Simulation summary

- initially bare β-Si3N4(10-10), then modified (added HF: 0.8 per nm²), recoil ejection of SiF from the surface, whole SiF group kicked along the outward surface normal, 3 Si–N bonds to the surface, group's Si atom 1.58 Å below the topmost atom, 1.32 nm² cell, 0 K: r2SCAN meta-GGA (remark: not checked against measurements) frozen-atom removal energy (to take neutral SiF far away with every atom frozen) 12.45 eV